First-principles data

rev-vdW-DF2 gives Hf(NH)Br4 adsorbed on the Hf/N-terminated HfN(100) surface a shortest bond from adsorbate Hf to surface N of 2.34 Å, a shortest bond from adsorbate Hf to surface Hf of 3.20 Å, a shortest bond from adsorbate Br to surface Hf of 2.70 Å, a shortest bond from adsorbate N to surface Hf of 2.07 Å, a longest Hf-Br bond length within the adsorbate of 2.88 Å and a Hf-N bond length within the adsorbate of 1.99 Å.